Calculated properties

Compound	Method	Remark	Result
cyclo[CCCCHCHCH]* → CCHCHCHCC* on Ru(10$\bar{1}$5)	harmonic transition-state theory on r2SCAN+rVV10//rev-vdW-DF2	the same calculation in rev-vdW-DF2 missed its lab check on barriers; no saddle, as the path falls straight to the products	log10(k$_f$/s⁻¹) at 200 °C 7.5; log10(k$_f$/s⁻¹) at 300 °C 8.4; log10(k$_f$/s⁻¹) at 400 °C 9.1; log10 k$_r$ (s⁻¹) for the reverse reaction at 300 °C -1.7
the reaction Mo((CH3)3CN)(N(CH3)2)* → Mo((CH3)3CN)* + N(CH3)2* on Mo(111)	harmonic transition-state theory on RPBE//rev-vdW-DF2	-	log10(k$_f$/s⁻¹) at 200 °C 6.0; log10(k$_f$/s⁻¹) at 300 °C 7.2; log10(k$_f$/s⁻¹) at 400 °C 8.1; log10 k$_b$ (s⁻¹ per site, unit coverages) at 300 °C 11.1